Be2 Cd3 S1 Se4 (Imm2)
functional: DFT-HSE06
theoretical bandgap: 2.3 eV

CaMgZnAl (F-43m), at 4.5 GPa
functional: DFT-PBEsol
wavenumber of the lowest-lying optical phonon at the Brillouin zone centre (negative if imaginary): 135.9 1/cm

Al1 Ba1 O6 Sr1 Ta1 (F-43m)
functional: LMBJ
effective mass of electrons: 1.08 m0

Ti3NbRu4 (P4/mmm)
functional: HISS
theoretical bandgap: 0.0 eV

Mg2NiZn (Fm-3m)
functional: DFT-PBEsol
wavenumber of the lowest-lying optical phonon at the Brillouin zone centre (negative if imaginary): 100.3 1/cm

Cl1 Sc1 Se1 (Pmmn)
functional: SevenNet-l3i5+D3(BJ) (machine-learned potential)
Voigt–Reuss–Hill shear modulus: 17.35 GPa
E_Hill: 44.73 GPa
ν (Hill average): 0.289

Ag2CdSiSe4 (Pmn21)
functional: DFT-PBEsol
compression modulus: 55 GPa

I1 Li6 O5 Sb1 (F-43m)
functional: DFT-PBEsol
Voigt–Reuss–Hill shear modulus: 30.21 GPa
E_Hill: 76.28 GPa
second-order elastic constant C11: 85.25 GPa
second-order elastic constant C12: 37.62 GPa
second-order elastic constant C44: 35.43 GPa

Cd1 In2 Pd9 (P-3m1)
functional: DFT-HSE06
cell volume per atom: 16 Å3/atom

In5 Sn1 (Cmmm)
functional: WC
theoretical bandgap: 0.0 eV

GaGeO3 (P-31m)
functional: DFT-r2SCAN
directional harmonic mean hole mass ⟨1/mh*⟩⁻¹: 0.865 m0

Cu2 S1 Si1 Te2 (Cm)
functional: PET-OMat-S (machine-learned potential)
max. Γ phonon freq. (computed cell): 337.2 1/cm
enthalpy of mixing ΔH_mix from the Imm2 end members Cu2SiS3 and Cu2SiTe3: 61.97 meV per atom

Ag1 Cd3 La2 (P-6m2), at 1.5 GPa
functional: DFT (LDA)
cell volume per atom: 23 Å3/atom

B1 K1 N2 Na2 (I4/mmm)
functional: DD-r2SCANH
theoretical min. direct gap: 4.879 eV

Ga1 Ti3 Zn2 (P4/mmm)
functional: PBEsol+SOC
theoretical bandgap: 0.0 eV

BaSrV2O7 (C2)
functional: rev-vdW-DF2
cell volume per atom: 17 Å3/atom